DFT results

We ran r2SCAN+rVV10 on a single Ir atom adsorbed on clean TaC(100) and found that its nearest-neighbor C distance at the lowest-energy site is 1.88 Å, its vertical adatom height in the most favourable adsorption site, referenced to the clean surface's outermost atom is 1.67 Å, its Bader charge at the most stable site is -0.64 e and its magnitude of the adatom's Hirshfeld magnetic moment (spin only) at the lowest-energy site is 0.00 μ_B.